First-principles data

When trigonal gadolinium aluminate (GdAlO3) (space group P3m1, no. 156) is calculated with PBE+D3(BJ), the lattice constant a is 3.365 Å, the lattice constant c is 6.276 Å, the density is 6.265 g/cm³ and the mean distance to the nearest neighbour is 1.985 Å. When GdAlO3 (perovskite, Pnma) is measured, the density is 7.4 g/cm³ (theoretical full density).
We ran revPBE on trigonal LiCu2 (space group P-3m1, no. 164) (with the lattice vectors of LiAg2) and found that its density of states within about 0.2 eV of the Fermi level is 0.352 states/eV per atom and its mean Fermi velocity is 8.942 10⁵ m/s.
When AlB2P3 (space group P3m1) (-0.5% uniaxial strain along [0001]) is calculated with HSE06@PBE, the theoretical band gap is 1.01 eV.
When monoclinic Fe3NiSb3As5 (space group Pm, no. 6) is calculated with AM05, the spin polarisation near the Fermi level is 0.52 % and the largest spin moment on one atom is 0.547 μB.
When hexagonal B2NP (space group P-6m2, no. 187) is calculated with LDA, the energy of formation is 0.09 eV per atom.
When In5BN4P2 (space group P3m1) (+2% biaxial strain in the (0001) plane) is calculated with HSE06+D3(BJ) (remark: doubtful: the step to a band edge, which was taken from another method's bands, may not hold here), the theoretical band gap is 0.00 eV.
When TaNb3S8 (space group P2/m) (+1.5% biaxial strain in the (001) plane, other dimensions held) is calculated with PBEsol, the mean distance to the nearest neighbour is 2.428 Å, the shortest distance from Nb to its first shell of neighbours is 2.429 Å and the longest distance from Nb to its first shell of neighbours is 2.539 Å.
When MnNi2Cu (space group Cmmm) (+1% uniaxial strain along [100], other dimensions held) is calculated with LDA, the largest spin moment on one atom is 2.637 μB, the energy relative to the unstrained cell is 1.120 meV/atom and the uniaxial stress, positive in tension is 3.413 GPa.
When zinc-blende gallium bismuthide is calculated with LDA, the density of states within about 0.2 eV of the Fermi level is 0.080 states/eV per atom, the shear modulus (Hill average) is 24.63 GPa, the Young's modulus (Hill average) is 62.74 GPa, the elastic constant C11 is 68.90 GPa, the elastic constant C12 is 34.89 GPa and the elastic constant C44 is 31.57 GPa.
When a free-standing 2D crystal of Bi2SSeTe (-0.75% equibiaxial in-plane strain) is calculated with PBEsol (remark: without LO-TO splitting), the top optical phonon is 234 cm⁻¹.
We ran PBEsol on tetragonal Rb2CsScF6 (space group I4/m, no. 87) (remark: doubtful) and found that its hole mass (harmonic mean over directions) is 3.489 m_e.
We ran PET-OMAD-S (machine-learned potential) on Li6CSe (space group P-6m2) (at 12 GPa) and found that its volume is 10.5 Å³ per atom.